Simulation summary

Q: What does BEEF-vdW on rescaled rev-vdW-DF2 geometries give for an atomic O overlayer on TiSi(210) with mixed Si/Ti termination (axes b < c < a, 5.1 O atoms/nm²) (remark: the same calculation in rev-vdW-DF2 missed its lab check on pure metals)?
A: The ⟨E_ads⟩ per O, reference H2O(g) − H2(g), negative if exothermic is -1.39 eV.